First-principles data

| compound | symmetry | case | method | calculated energy band gap [eV] |
|---|---|---|---|---|
| ordered Ga0.75Al0.25P | P3m1, No. 156 | uniaxial ε_[0001] = +2%, ε⊥ = 0 | HSE06@PBE | 2.1 |
| MgS | P63mc | - | LAK | 4.5 |